hydroxylated anatase TiO₂ (001) facet with 4.7 singly coordinated OH groups per nm², O atom (in HO2; bonded to O, and to Ti of the surface; accepting an H bond from O) of the adsorbed product of the step OH* + H2O2 → OOH* + H2O, at a coverage of 0.78/nm² by PBEsol ΔSCF on r2SCAN+rVV10 geometries (remark: the real surface's full reconstruction is left out; the product may have lower forms; less sure, as electrons probably drifted into a level that the hole pulls down) -> core-level O 1s binding energy (from the vacuum level of the adsorbate-free surface, calibrated to one measured line) 538.03 eV, core-level O 1s binding-energy shift (relative to the substrate's own line) 2.35 eV